With r²SCAN+rVV10, we obtain for Ti4SnC2Se in P-6m2 (remark: doubtful: it includes the strain energy of another functional's geometry) a formation energy of -1.06 eV per atom.
Calculations on TaFe3 in Fm-3m with OFR2 yield a formation energy of -0.10 eV per atom.